Computed values

cinnabar (HgS) in P3221, +1% biaxial strain in the (0001) plane by r²SCAN+D3(BJ) -> lattice parameter c 9.494 Å, calculated density 7.892 g/cm³, mean NN distance 2.385 Å, shortest S–X distance (X in the first shell) 2.385 Å, maximum first-shell S–neighbour separation r_max 2.385 Å, relative change in the (0001) interplanar spacing -0.640 % [observed: unstrained HgS (red, P3121): density = 8.09 g/cm³ (298 K); unstrained HgS (α, cinnabar, P3121): a = 4.149, c = 9.495 Å]
SrAg2Ga in R-3m, +0.8% uniaxial strain along [1-100] by r2SCAN -> lattice parameter c 16.04 Å, calculated density 6.327 g/cm³, mean NN distance 2.823 Å, shortest Ga–X distance (X in the first shell) 2.698 Å, maximum first-shell Ga–neighbour separation r_max 2.722 Å, mean transverse normal strain -0.236 %
CaBiAsO6 in P312, (11-20) biaxial strain, ε = +1% by r2SCAN -> lattice parameter c 5.077 Å, calculated density 5.841 g/cm³, mean NN distance 1.941 Å, shortest Ca–X distance (X in the first shell) 2.409 Å, maximum first-shell Ca–neighbour separation r_max 2.429 Å, relative change in the (11-20) interplanar spacing -0.724 %
Sn4STe3 in R-3m, +1% uniaxial strain along [11-20] by r2SCAN -> lattice parameter c 42.81 Å, calculated density 6.104 g/cm³, mean NN distance 3.084 Å, shortest S–X distance (X in the first shell) 2.946 Å, maximum first-shell S–neighbour separation r_max 2.971 Å, mean transverse normal strain -0.331 %
LaFe2Ge2 in I4/mmm, -0.8% uniaxial strain along [100] by r2SCAN -> lattice parameter c 10.13 Å, calculated density 7.679 g/cm³, mean NN distance 2.503 Å, shortest Fe–X distance (X in the first shell) 2.317 Å, maximum first-shell Fe–neighbour separation r_max 2.325 Å, mean transverse normal strain 0.259 % [observed: unstrained LaFe2Ge2 (CeAl2Ga2 type, I4/mmm): a = 4.11, c = 10.581 Å]
rhombohedral Al4C3, ε_[1-100] = -1.5%, uniaxial by r2SCAN -> lattice parameter c 24.96 Å, calculated density 3.014 g/cm³, mean NN distance 1.953 Å, shortest C–X distance (X in the first shell) 1.914 Å, maximum first-shell C–neighbour separation r_max 2.172 Å, mean transverse normal strain 0.326 % [observed: unstrained Al4C3 (D7_1 type, R-3m): a = 3.33, c = 24.98 Å; unstrained Al4C3 (R-3m): density = 2.99 g/cm³ (theoretical density)]
ordered SnS0.4Se0.4Te0.2 in R3m, (10-10) biaxial strain, ε = -2.4% by r2SCAN -> lattice parameter c 52.37 Å
PdIn2 in I4/mcm, +1.6% biaxial strain in the (100) plane by r2SCAN -> lattice parameter c 5.793 Å, calculated density 8.976 g/cm³, mean NN distance 2.825 Å, shortest In–X distance (X in the first shell) 2.825 Å, maximum first-shell In–neighbour separation r_max 3.684 Å, relative change in the (100) interplanar spacing -2.067 %
ordered Si0.5Ge0.5 in R-3m, (11-20) biaxial strain, ε = +3% by r2SCAN -> lattice parameter c 39.63 Å, calculated density 3.723 g/cm³, mean NN distance 2.426 Å, shortest Ge–X distance (X in the first shell) 2.445 Å, maximum first-shell Ge–neighbour separation r_max 2.511 Å, relative change in the (11-20) interplanar spacing -1.109 %
ordered Rb0.5K0.5PbSb in P4mm by r2SCAN (remark: doubtful) -> lattice parameter c 8.295 Å
MnHgCl2 in C2/m by PBEsol (remark: doubtful) -> lattice parameter c 9.525 Å
Sn2AsS in R-3m, ε_[11-20] = -2.4%, uniaxial by PBEsol -> lattice parameter c 20.07 Å, calculated density 6.174 g/cm³, mean NN distance 2.836 Å, shortest Sn–X distance (X in the first shell) 2.832 Å, maximum first-shell Sn–neighbour separation r_max 2.897 Å, mean transverse normal strain 0.906 %